Computed values

Crystal	Symmetry	System	Method	Remark	Result	measured
trigonal ordered Sr0.5Ca0.5CuP	P-3m1, no. 164	(11-20) slab, 4.0 Å thick layer	hybrid DFT (HSE06)	-	electron affinity (EA) 2.3 eV	-
monoclinic Au6Ag2Zn3	C2/m, no. 12	(1 0 0) slab, 9.2 Å thick layer	DFT (r2SCAN)	-	mean NN distance 2.677 angstrom; geometric slab thickness excluding atomic radii 8.175 angstrom; shortest nearest-neighbor distance 2.559 angstrom	-
hexagonal lithium chloride	P6_3/mmc, no. 194	neutral vacant Cl site, 48-atom simulation cell	DFT-PBEsol	-	calculated largest energy gap near the Fermi level 4.044 eV; calculated energy of the lowest unoccupied state relative to the highest occupied state 1.004 eV	undoped LiCl (NaCl structure, Fm-3m): band gap 9.4 eV
rhombohedral NiRhF6	R-3, no. 148	-	HISS	doubtful	calculated largest energy gap near the Fermi level 3.092 eV	-
WMoSeTe3	-	S substituting for Te (site 1 of 3) in a sheet, 1 in 18	hybrid DFT (HSE06)	doubtful	ionization energy 5.4 eV	-
monoclinic BiSO3F	P2_1/m, no. 11	(0 1 0) slab, 3.5 Å thick layer	HSE12+SOC	doubtful: it includes the strain energy of another functional's geometry	surface formation energy 0.3 J m⁻²	-
orthorhombic MgLa2Pt3Sn4	C222, no. 21	Sn-site Bi (site 3 of 3), substituted fraction x = 1/12	DFT-PBEsol	-	substitutional energy 0.3 eV	-
rhombohedral GeSbTe3	R3m, no. 160	sheet, 1-layer slab	hybrid DFT (HSE06)	doubtful	E_vac − EF 5.0 eV	-